* 6-layer stack of BN in Ab Ca Ab Ca Ab Bc stacking, anion positions in capital letters, lowest atomic plane first: rev-vdW-DF2 with spin-orbit coupling (remark: not checked against measurements) layer 6 contribution to the VBM (layers counted from the bottom) 0.00 %, CBM energy at the M point referenced to the top-surface vacuum level -1.580 eV, share of the CBM partial charge density in layer 1 from the bottom 0.00 %, share of the CBM partial charge density in layer 2 from the bottom 0.00 %, share of the CBM partial charge density in layer 3 from the bottom 7 %, share of the CBM partial charge density in layer 4 from the bottom 20 %
* a 6-layer stack of WS2 in AbA CaC AbA BcB AbA BcB stacking, sites lettered from the bottom, anions in capitals: rev-vdW-DF2 with spin-orbit coupling (remark: not checked against measurements) layer 6 contribution to the VBM (layers counted from the bottom) 5 %, conduction-band minimum (CBM) located 0.53 of the way from Γ to K, measured from the upper-surface vacuum level -4.470 eV, share of the CBM partial charge density in layer 1 from the bottom 12 %, share of the CBM partial charge density in layer 2 from the bottom 38 %, share of the CBM partial charge density in layer 3 from the bottom 27 %, share of the CBM partial charge density in layer 4 from the bottom 12 %